{"compound": "LiInI4O12", "system": "Ti substituting for I (site 2 of 2) in a sheet, 1 in 8", "method": "DFT (PBEsol)", "remark": "doubtful", "VBM depth below vacuum [eV]": 6.9}